First-principles data

Formula  Case  Functional  Remark  Optical (0 → +1) transition level above the monolayer WS2 VBM [eV]  Reorganization energy in the final charge state, q = 0 → +1 [eV]  Mass-weighted atomic displacement on charge capture or emission, ΔQ (+1/0) [amu^½ Å]
an O vacancy near the interface of amorphous HfO2 on monolayer WS2  4.3 Å into the amorphous HfO2 from interface 2, at a site bonded to 4 Hf  HSE06+D3(BJ)  one site in one model; one charge is only metastable; this method missed its lab check  1.66  0.92  2.8